DD-PBE0 on HSE06 geometries predicts that the complex formed by As replacing Si and Ti replacing Si in 4H-silicon carbide (P6$_{3}$mc) (4H polytype, charge 0, spin 1/2, on the hexagonal site of Si and the quasi-cubic site of Si, about Cs symmetry, nucleus: Si with 4 C at 1.84 to 1.91 Å, 3.0 Å from the atom with the most spin) has a net spin on the atom (in its Voronoi cell) of 0.010 electrons.

r2SCAN + Landauer transport predicts that the V (bcc)/Ir (fcc) heterojunction with (110)/(111) interface planes (bottom → top, 15:14 surface cells, ε$_{max}$ = 1.8%, close-packed rows ∥) (remark: this method missed its lab check; an idealized interface; may not be converged; its magnetic state is unsure) has a mean electron reflection probability (incident from the lower V) of 60.7 % and a mean electron reflection probability (incident from the upper Ir) of 70.2 %.

r²SCAN gives Nb_Si at a 60-degree perfect dislocation in Si (silicon) (Fd$\bar{3}$m) (Burgers vector 1/2⟨110⟩, line along ⟨110⟩, glide plane (111), core structure: glide set, with a 5/7 ring and its core atoms paired along the line, one defect per 15.4 Å of line) (remark: not checked against measurements) a transition level above the bulk valence band (+1/0, in the bulk) of 0.21 eV and a transition level above the bulk valence band (0/-1, in the bulk) of 0.39 eV.

GGA-PBEsol predicts that randomly distributed substitutional Mo on W sites in W (tungsten) (Im$\bar{3}$m) (25.0 for every 100 atomic sites of the perfect crystal) has a density of states at the Fermi level of 0.48 states/(eV atom).

r2SCAN on HSE06 geometries predicts that the complex formed by Hf replacing Al and Ti replacing Al in wurtzite aluminum nitride (charge -1, spin 3/2, about C1 symmetry, nucleus: Al with 4 N at 1.82 to 1.91 Å, 3.12 Å from the atom with the most spin) (remark: the ground state is unsure) has a quadrupole coupling eQVzz/h of ²⁷Al of -3.37 MHz and a net spin on the atom (in its Voronoi cell) of 0.017 electrons.

r²SCAN gives an H atom (neighbours Ga at 1.59 Å (which has 4 O), Zn at 1.81 Å (3 O); nearest O at 2.74 and 2.75 Å; H at 2.20 Å) at an O vacancy holding two H (charge 0; as two H on metals; the missing O was bonded to 2 Ga and 1 Zn; nearest metals Ga at 1.8 Å, Ga at 2.1 Å, Zn at 2.1 Å, Ga at 3.5 Å and Zn at 3.7 Å) in non-crystalline Ga-Zn oxide of metal composition Ga:Zn = 1:1 (remark: such values missed their lab check, which had only other elements; a learned potential made the glass) a quadrupole coupling C_Q of ²H of 0.097 MHz and a field-gradient asymmetry η of 0.05.

harmonic transition-state theory on rev-vdW-DF2 predicts that the reaction Rh(Me-amd)(CO)$_{2}$* → Rh(CH$_{3}$NC(CH$_{3}$)NCH$_{2}$)(CO)$_{2}$* + H* on Rh(111) precovered with 23.5 B per nm² (1.57 nm² cell, Me-amd: N,N'-dimethylacetamidinate) (remark: this method missed its lab check on clean surfaces' barriers; the surface itself rearranges; an adsorbed state may be short-lived; the layer has a lower arrangement that the search missed; the search may have missed a lower arrangement of the layer) has a log10 of the forward rate constant in s⁻¹ (200 °C) of 9.5, a log10 of the forward rate constant in s⁻¹ (300 °C) of 10.1 and a log10 of the forward rate constant in s⁻¹ (400 °C) of 10.5.

PBE0-D3(BJ) on r2SCAN+rVV10 geometries predicts that the reaction S-S + H2O → S-OH + H-S of one molecule with one S-S bond in glassy GeS$_{2}$ (bond length 2.06 Å at one typical site, S under attack bonded to 1 S and 1 Ge, leaving S to 1 S and 1 Ge, inclined 102° to the bond) (remark: the same calculation in r2SCAN+rVV10 missed its lab check on reaction energies; a learned potential made the glass) has a reaction energy (from the free gas and the empty glass, negative if favourable) of 0.74 eV.

PBEsol on rescaled r2SCAN geometries predicts that F trapped at a vacancy of C in VC (Fm-3m) (F next to 6 V and 12 C, including the vacancy's formation, F taken from F2 gas, removed C referred to the pure element) (remark: not checked against measurements; run without spin, though r2SCAN would give the crystal moments) has a solution energy (without zero-point energy) of -2.84 eV and a solution energy (with zero-point energy from r2SCAN) of -2.82 eV.

optB86b-vdW gives the AbbA BccB → AbbA CaaC sliding transition in GaSe-type In$_{2}$SSe bilayers with Se faces at the interface (S-In-In-Se below, Se-In-In-S above) (stacking written from the bottom layer up, anion sites capitalized) (remark: the same calculation in r2SCAN+rVV10 missed its lab check; sensitive to the choice of valence shells) a width of a shear domain wall (Frenkel-Kontorova model) of 3.52 nm.

r2SCAN on HSE06 geometries gives the complex formed by O at a substitutional site and O at a substitutional site in cubic diamond (carbon) (charge -1, spin 1/2, about Cs symmetry, nucleus: C with 3 C at 1.46 to 1.47 Å, 4.36 Å from the atom with the most spin) (remark: in a test radical the isotropic part was over 25% off the all-electron value) an isotropic ¹³C hyperfine coupling a of 30.4 MHz and an axial ¹³C hyperfine coupling b (A∥ = a + 2b) of 9.97 MHz.

r2SCAN + a Boltzmann size-effect model gives LaCu2Si2 (I4/mmm) ((110) top surface, current in that plane and perpendicular to [1-11], single crystal with fully diffuse surfaces) (remark: not checked against measurements; its bulk resistivity comes from a calculation that missed its lab check) a square-wire resistivity at 295 K (5 nm wide) of 43.8 μΩ cm, a square-wire resistivity at 295 K (10 nm wide) of 28.2 μΩ cm and a square-wire resistivity at 295 K (20 nm wide) of 20.2 μΩ cm.